Calculated properties

antipolar orthorhombic zirconia, (010) face, 15.1 Å film
functional: SevenNet-0 (machine-learned potential)
specific surface energy: 1.38 J/m²
expt.: ZrO2 (amorphous): mean surface energy = 0.7 J/m² (surface enthalpy, derived from experimental data)

RuNi4 [I4/m], (110) face, 4.0 Å film
functional: DFT (PBEsol)
specific surface energy: 2.86 J/m²

In2Ga2AlAs5 [I-4m2], (100) surface, 6.2 Å film
functional: DFT-LDA
remark: doubtful: it includes the strain energy of another functional's geometry
specific surface energy: 0.80 J/m²

HfNbWC3 [P3m1], (11-20) face, 4.7 Å film
functional: HSE06 hybrid DFT
remark: doubtful: it includes the strain energy of another functional's geometry
specific surface energy: 3.34 J/m²